Computed values

P-3m1 CaCd2Sb2(0001) on Fm-3m BaO(100) / r²SCAN+rVV10 with HSE06 band edges / valence band lineup (CaCd2Sb2 measured from BaO) 2.53 eV / conduction band lineup (CaCd2Sb2 measured from BaO) -0.121 eV
Ca3BN3(110) [P4/mmm]/SiO2(10-10) [P3221] junction / r²SCAN+rVV10 with HSE06 band edges / valence band lineup (Ca3BN3 measured from SiO2) 3.81 eV / conduction band lineup (Ca3BN3 measured from SiO2) -2.76 eV
Cu3VSe4(100) [P-43m]/Cu2ZnSnS4(001) [I-4] junction / r²SCAN+rVV10 with HSE06 band edges / valence band lineup (Cu3VSe4 measured from Cu2ZnSnS4) -0.483 eV / conduction band lineup (Cu3VSe4 measured from Cu2ZnSnS4) -0.116 eV
ZnTiO3(10-14) [R-3]/InP(110) [F-43m] junction / r²SCAN+rVV10 with HSE06 band edges / valence band lineup (ZnTiO3 measured from InP) -2.36 eV / conduction band lineup (ZnTiO3 measured from InP) 1.01 eV
Fd-3m Si(110) on Pbca ZnSb(100) / r²SCAN+rVV10 with HSE06 band edges / valence band lineup (Si measured from ZnSb) -0.195 eV / conduction band lineup (Si measured from ZnSb) 0.256 eV
Fm-3m SrO(100) on F-43m ScNiSb(110) / r²SCAN+rVV10 with HSE06 band edges / valence band lineup (SrO measured from ScNiSb) -3.35 eV / conduction band lineup (SrO measured from ScNiSb) 1.07 eV
P-3m1 SrZn2As2(0001) on R-3c Al2O3(0001) / r²SCAN+rVV10 with HSE06 band edges / valence band lineup (SrZn2As2 measured from Al2O3) 3.17 eV / conduction band lineup (SrZn2As2 measured from Al2O3) -3.93 eV
SrBi2O4(100) [C2/m]/Au2O3(010) [Fdd2] junction / r²SCAN+rVV10 with HSE06 band edges / valence band lineup (SrBi2O4 measured from Au2O3) -0.621 eV / conduction band lineup (SrBi2O4 measured from Au2O3) 0.412 eV
BiVO4(010) [C2/c]/AlInN2(010) [Pmc21] [wurtzite (10-10)] junction / r²SCAN+rVV10 with HSE06 band edges / valence band lineup (BiVO4 measured from AlInN2) -0.155 eV / conduction band lineup (BiVO4 measured from AlInN2) 0.469 eV
SiO2(110) [I-42d]/BiO2(111) [C2/c] junction / r²SCAN+rVV10 with HSE06 band edges / valence band lineup (SiO2 measured from BiO2) -0.776 eV / conduction band lineup (SiO2 measured from BiO2) 4.74 eV
CsPbBr3(100) [Pm-3m]/PbS(100) [Fm-3m] junction / r²SCAN+rVV10 with HSE06 band edges / valence band lineup (CsPbBr3 measured from PbS) -0.0532 eV / conduction band lineup (CsPbBr3 measured from PbS) 0.526 eV
Cs2O(0001) [R-3m]/InP(110) [F-43m] junction, coincidence cell 3 / r²SCAN+rVV10 with HSE06 band edges / valence band lineup (Cs2O measured from InP) 1.18 eV / conduction band lineup (Cs2O measured from InP) 2.07 eV
TiPtGe(110) [F-43m]/LaAlO3(110) [Pm-3m] junction / r²SCAN+rVV10 with HSE06 band edges / valence band lineup (TiPtGe measured from LaAlO3) 3.28 eV / conduction band lineup (TiPtGe measured from LaAlO3) -0.0867 eV
HfGeTe4(010) [Cmc21]/Bi2GeO5(110) [Cmc21] junction / r²SCAN+rVV10 with HSE06 band edges / valence band lineup (HfGeTe4 measured from Bi2GeO5) 1.75 eV / conduction band lineup (HfGeTe4 measured from Bi2GeO5) -1.13 eV
F-43m CdTe(100) on I41/amd Mg2NF(001) / r²SCAN+rVV10 with HSE06 band edges / valence band lineup (CdTe measured from Mg2NF) 0.780 eV / conduction band lineup (CdTe measured from Mg2NF) -1.60 eV
P21/m Bi2In4S9(001) on Fd-3m Si(100), fit 4 / r²SCAN+rVV10 with HSE06 band edges / valence band lineup (Bi2In4S9 measured from Si) -1.31 eV / conduction band lineup (Bi2In4S9 measured from Si) -0.117 eV
MoSe2(0001) [P63/mmc]/InP(110) [F-43m] junction / r²SCAN+rVV10 with HSE06 band edges / valence band lineup (MoSe2 measured from InP) 0.0964 eV / conduction band lineup (MoSe2 measured from InP) 0.116 eV
CdO(100) [Fm-3m]/BaGeF6(01-12) [R-3m] junction / r²SCAN+rVV10 with HSE06 band edges / valence band lineup (CdO measured from BaGeF6) 4.36 eV / conduction band lineup (CdO measured from BaGeF6) -3.32 eV
InGaSb2(001) [P-4m2] [zincblende (100)]/BaSnO3(100) [Pm-3m] junction / r²SCAN+rVV10 with HSE06 band edges / valence band lineup (InGaSb2 measured from BaSnO3) 3.02 eV
F-43m VFeSb(100) on Fm-3m CoO(100) / r²SCAN+rVV10 with HSE06 band edges / valence band lineup (VFeSb measured from CoO) 0.334 eV / conduction band lineup (VFeSb measured from CoO) -1.83 eV
AlN(11-20) [P63mc]/CdP2(100) [Pna21] junction / r²SCAN+rVV10 with HSE06 band edges / valence band lineup (AlN measured from CdP2) -1.69 eV / conduction band lineup (AlN measured from CdP2) 1.84 eV
YVO4(100) [I41/amd]/Cs2TeCl6(111) [Fm-3m] junction / r²SCAN+rVV10 with HSE06 band edges / valence band lineup (YVO4 measured from Cs2TeCl6) -0.919 eV / conduction band lineup (YVO4 measured from Cs2TeCl6) 0.347 eV
TbPO4(110) [I41/amd]/Si(111) [Fd-3m] junction, coincidence cell 2 / r²SCAN+rVV10 with HSE06 band edges (remark: 4f levels left out) / valence band lineup (TbPO4 measured from Si) -5.11 eV / conduction band lineup (TbPO4 measured from Si) 1.68 eV
Cu3VSe4(110) [P-43m]/Si(100) [Fd-3m] junction, coincidence cell 3 / r²SCAN+rVV10 with HSE06 band edges / valence band lineup (Cu3VSe4 measured from Si) -0.542 eV / conduction band lineup (Cu3VSe4 measured from Si) 0.0394 eV